According to r²SCAN, the (010) face of lanthanum sesquiselenide (La2Se3) (P2_1/m) (film 10.6 angstroms in thickness) has an E_vac − E_VBM of 5.76 eV.